{"compound": "cubic BaSnO3", "system": "Ru_{Sn} defect, 1/8 substitution", "method": "PBEsol+SOC", "total magnetization of the cell [Bohr magnetons]": 2.062, "maximum spin magnetic moment on a single atom [Bohr magnetons]": 1.394, "highest atom-resolved orbital moment m_L in absolute value [Bohr magnetons]": 0.319}
{"compound": "CsHg2InSe4", "space_group": "I222", "system": "As substituting for Se, 1 in 16", "method": "GGA-PBEsol", "total magnetization of the cell [Bohr magnetons]": 1, "maximum spin magnetic moment on a single atom [Bohr magnetons]": 0.438}
{"compound": "SrTiF5", "space_group": "C2/c, no. 15", "system": "Pb_{Ti} defect, 1/4 substitution", "method": "r²SCAN", "total magnetization of the cell [Bohr magnetons]": 2, "maximum spin magnetic moment on a single atom [Bohr magnetons]": 0.740}
{"compound": "Hf2WIrO8", "space_group": "Cmmm", "system": "neutral Hf vacancy, 24-atom cell", "method": "r²SCAN", "remark": "doubtful", "total magnetization of the cell [Bohr magnetons]": 2, "maximum spin magnetic moment on a single atom [Bohr magnetons]": 0.835}
{"compound": "BaCaBiBr", "space_group": "R-3m, no. 166", "system": "neutral Br_{Bi} defect, 32 atoms per supercell", "method": "WC", "remark": "doubtful: a missing or small moment may come from starting with too little spin, or none", "total magnetization of the cell [Bohr magnetons]": 0.221, "maximum spin magnetic moment on a single atom [Bohr magnetons]": 0.038}
{"compound": "Sc2MnTiO6", "space_group": "R3, no. 146", "system": "Cr_{Mn} defect, 1/4 substitution", "method": "r²SCAN", "total magnetization of the cell [Bohr magnetons]": 19, "maximum spin magnetic moment on a single atom [Bohr magnetons]": 4.202}
{"compound": "tausonite (SrTiO3)", "system": "Er_{Sr} defect, 1/8 substitution", "method": "GGA-PBEsol", "remark": "doubtful", "total magnetization of the cell [Bohr magnetons]": 2.54, "maximum spin magnetic moment on a single atom [Bohr magnetons]": 2.515}
{"compound": "Mg11MnB4N12", "space_group": "I4/mmm, no. 139", "system": "middle one of the dopant pairs", "method": "r²SCAN", "total magnetization of the cell [Bohr magnetons]": 10, "maximum spin magnetic moment on a single atom [Bohr magnetons]": 3.980, "pair interaction energy (negative = attractive) [eV]": 0.142}
{"compound": "MgVO3", "space_group": "Cmcm, no. 63", "system": "Sb_{Mg} defect, 1/6 substitution", "method": "v2-sregTM", "total magnetization of the cell [Bohr magnetons]": 6.998, "maximum spin magnetic moment on a single atom [Bohr magnetons]": 1.729}
{"compound": "NpTe", "space_group": "Fm-3m, no. 225", "system": "Y_{Np} defect, 1/16 substitution", "method": "HSE06", "total magnetization of the cell [Bohr magnetons]": 64.71, "maximum spin magnetic moment on a single atom [Bohr magnetons]": 3.876}
{"compound": "NaCl-type GaN", "system": "Ag_{Ga} defect, 1/16 substitution", "method": "MN12-SX", "total magnetization of the cell [Bohr magnetons]": 2, "maximum spin magnetic moment on a single atom [Bohr magnetons]": 0.594}
{"compound": "24R-SiC", "space_group": "R3m", "system": "Ga substituting for Si (site 3 of 8), 12.5% Ga", "method": "GGA-PBEsol", "remark": "doubtful", "total magnetization of the cell [Bohr magnetons]": 0.149, "maximum spin magnetic moment on a single atom [Bohr magnetons]": 0.073}
{"compound": "spinel Lu2MnSe4", "system": "S_{Se} defect, 12.5% S substitution", "method": "GGA-PBEsol", "total magnetization of the cell [Bohr magnetons]": 10, "maximum spin magnetic moment on a single atom [Bohr magnetons]": 4.226}
{"compound": "β-BeO", "system": "Pt_{Be} defect, 12.5% Pt substitution", "method": "EV93", "total magnetization of the cell [Bohr magnetons]": 2, "maximum spin magnetic moment on a single atom [Bohr magnetons]": 1.189}
{"compound": "ScIn2AlN4", "space_group": "R3m", "system": "Hg substituting for Al, 1 in 4", "method": "GGA-PBEsol", "total magnetization of the cell [Bohr magnetons]": 1, "maximum spin magnetic moment on a single atom [Bohr magnetons]": 0.155}
{"compound": "AlBN2", "space_group": "P3m1", "system": "neutral N vacancy (next to 1 B), 36-atom cell", "method": "LDA", "total magnetization of the cell [Bohr magnetons]": 1, "maximum spin magnetic moment on a single atom [Bohr magnetons]": 0.415}
{"compound": "Cu2SiS3", "space_group": "Cmc21, no. 36", "system": "Br_{S} defect (next to 3 Cu and 1 Si), 1/18 substitution", "method": "PBEsol+D3", "total magnetization of the cell [Bohr magnetons]": 0.985, "maximum spin magnetic moment on a single atom [Bohr magnetons]": 0.173}
{"compound": "wurtzite GaAs", "system": "W_{Ga} defect, 1/24 substitution", "method": "LDA", "remark": "doubtful: the moment doesn't fit the electron count, so bands are partly filled on this k-mesh", "total magnetization of the cell [Bohr magnetons]": 1.249, "maximum spin magnetic moment on a single atom [Bohr magnetons]": 0.711}
{"compound": "LaAlWO6", "space_group": "P312, no. 149", "system": "Ce_{La} defect, 1/6 substitution", "method": "TM", "total magnetization of the cell [Bohr magnetons]": 0.938, "maximum spin magnetic moment on a single atom [Bohr magnetons]": 0.918}
{"compound": "SiO2", "space_group": "C2/c, no. 15", "system": "vanadium-for-Si substitution (site 1 of 2), 16.7% V substitution", "method": "r²SCAN", "total magnetization of the cell [Bohr magnetons]": 1, "maximum spin magnetic moment on a single atom [Bohr magnetons]": 0.789}
{"compound": "Ba3SrTa2O9", "space_group": "P-3m1, no. 164", "system": "C_{O} defect (6-fold site), 3.7% C substitution", "method": "MGGAC", "total magnetization of the cell [Bohr magnetons]": 2.005}
{"compound": "HgZn3Se2Te2", "space_group": "P3m1, no. 156", "system": "Bi_{Se} defect (next to 4 Zn), 1/8 substitution", "method": "GGA-PBEsol", "remark": "doubtful", "total magnetization of the cell [Bohr magnetons]": 0.455, "maximum spin magnetic moment on a single atom [Bohr magnetons]": 0.056}
{"compound": "MgCoF4", "space_group": "Cmmm, no. 65", "system": "O_{F} defect (next to 1 Co and 2 Mg), +1% equibiaxial strain parallel to (001), a {001} plane of the underlying tetragonal lattice, O doping level 12.5%", "method": "HLE16", "total magnetization of the cell [Bohr magnetons]": 7, "maximum spin magnetic moment on a single atom [Bohr magnetons]": 2.830}
{"compound": "rock-salt CaO", "space_group": "Fm-3m", "system": "Ge substituting for O, 12.5% Ge", "method": "TM", "total magnetization of the cell [Bohr magnetons]": 2, "maximum spin magnetic moment on a single atom [Bohr magnetons]": 0.712}
{"compound": "TiSnS4", "space_group": "P3m1, no. 156", "system": "neutral V_{Sn} defect (site 2 of 2), 36 atoms per supercell", "method": "r²SCAN+D3(BJ)", "total magnetization of the cell [Bohr magnetons]": 4, "maximum spin magnetic moment on a single atom [Bohr magnetons]": 0.421}
{"compound": "Cs2Ca2PAs", "space_group": "P4mm, no. 99", "system": "neutral V_{Cs} defect (next to 2 As, 4 Ca, 4 Cs and 4 P), 48 atoms per supercell", "method": "LDA", "remark": "doubtful", "total magnetization of the cell [Bohr magnetons]": 0.007, "maximum spin magnetic moment on a single atom [Bohr magnetons]": 0.001}
{"compound": "hexagonal Sb2Te", "space_group": "P-3m1", "system": "Fe substituting for Sb (site 2 of 3), 1 in 24", "method": "HSE12s", "total magnetization of the cell [Bohr magnetons]": 4.041, "maximum spin magnetic moment on a single atom [Bohr magnetons]": 3.701}
{"compound": "CsLiMgS2", "space_group": "C2/m, no. 12", "system": "neutral V_{Mg} defect, 30 atoms per supercell", "method": "r²SCAN", "total magnetization of the cell [Bohr magnetons]": 2, "maximum spin magnetic moment on a single atom [Bohr magnetons]": 0.395}
{"compound": "W2CrSe4Te2", "space_group": "P3m1, no. 156", "system": "Bi_{Se} defect (site 1 of 4), 1/16 substitution", "method": "rVV10", "remark": "doubtful: the moment doesn't fit the electron count, so bands are partly filled on this k-mesh", "total magnetization of the cell [Bohr magnetons]": 0.640, "maximum spin magnetic moment on a single atom [Bohr magnetons]": 1.687}
{"compound": "Na2TlFeO4", "space_group": "P2/m, no. 10", "system": "Al_{Tl} defect, 1/4 substitution", "method": "GGA-PBEsol", "total magnetization of the cell [Bohr magnetons]": 0.000, "maximum spin magnetic moment on a single atom [Bohr magnetons]": 3.776}
{"compound": "FeAsO4", "space_group": "Pmn21, no. 31", "system": "Pb_{Fe} defect, 1/4 substitution", "method": "GGA-PBEsol", "remark": "not the ground state", "total magnetization of the cell [Bohr magnetons]": 14, "maximum spin magnetic moment on a single atom [Bohr magnetons]": 3.855}
{"compound": "ZrSi3O8", "space_group": "Cmmm, no. 65", "system": "neutral V_{Si} defect (site 2 of 2), 24 atoms per supercell", "method": "SCAN+rVV10", "total magnetization of the cell [Bohr magnetons]": 4, "maximum spin magnetic moment on a single atom [Bohr magnetons]": 0.654}